tetragonal PdNi3Ba2P8 (P-4m2); DFT-PBEsol; formation energy per atom -0.7 eV atom⁻¹
orthorhombic PdCs2Te2 (Pbam), Ga-on-Pd substitution, substitution level 1/8; optB88-vdW; ΔE_sub 1.0 eV
orthorhombic Ni4Pt3PdCo (Fmm2); PET-OMat-S (machine-learned potential); mean atomic volume 13 A^3/atom
monoclinic NiZr2Ge2 (C2/m); DFT-PBEsol; formation energy per atom -0.9 eV atom⁻¹
trigonal MnZr3Sc3As2 (P31m), neutral Zr self-interstitial, cell size N_atoms = 27; DFT-PBEsol; DOS within ~0.4 eV of EF 0.944 states/eV per atom
α-GeTe (R3m), Co substituting for Ge, 1 in 16; AM05 (remark: doubtful: the moment doesn't fit the electron count, so bands are partly filled on this k-mesh); net spin magnetic moment per cell 2.742 μB; max. atomic spin moment ms 1.984 μB
(100) monoclinic V2O3 surface (C2/m), 14.9 Å thin film; HSEsol; DOS within ~0.2 eV of EF 0.217 states/eV per atom
cubic YCaCu3S4 (P-43m); DFT-r2SCAN; mean atomic volume 22 A^3/atom
monoclinic Ga2AlMn6B6 (C2/m); SevenNet-l3i5 (machine-learned potential); bulk modulus B 241 GPa
monoclinic AlGa5As3Sb3 (Cm), neutral F at an interstitial site, relative to the pure elements, supercell of 36 atoms; vdW-DF-cx (remark: doubtful: it includes the strain energy of another functional's geometry); formation energy -2.8 eV
orthorhombic Sn2Cu3Ni3 (Pmmm), neutral vacant Ni site (next to 6 Cu, 2 Ni and 4 Sn), cell size N_atoms = 32; r2SCAN+rVV10; DOS within ~0.4 eV of EF 0.478 states/eV per atom
triclinic V2Sr2O7 (P-1), neutral Sr self-interstitial, cell size N_atoms = 44; r2SCAN+D3(BJ); calculated gap between the highest occupied and lowest unoccupied levels 0.194 eV